First-principles data

Formula; Symmetry; System; Functional; Remark; Surface energy [J m⁻²]
NiAs-type IrSn; P63/mmc; (11-20) surface, 8.1 Å film; DFT (PBEsol); doubtful: it includes the strain energy of another functional's geometry; 1.63
(10-10)-oriented In6As3SbP2 surface; P31m; 19.3 Å thin film; r2SCAN meta-GGA; -; 0.56
(11-20)-oriented ordered Ta0.5Nb0.5As0.5P0.5 surface; P3m1; 6.7 Å thin film; MACE-MPA-0 (machine-learned potential); -; 1.88
(1 1 0)-oriented Fe2PtNi surface; Pmmm; 8.5 Å thin film; EAM (force field); -; 2.13
(0 1 0)-oriented La2PtAu surface; Amm2; 7.9 Å thin film; optB88-vdW; -; 1.31
(0 1 0)-oriented VCrAs2 surface; Pmc21; 12.3 Å thin film; PET-OMat-S (machine-learned potential); -; 1.99
(11-20)-oriented In2AlAs2Sb surface; P3m1; 8.7 Å thin film; DFT (PBEsol); -; 0.55
(11-20)-oriented ferroelectric LiTaO3 surface; -; 7.7 Å thin film; RPBE; -; 1.14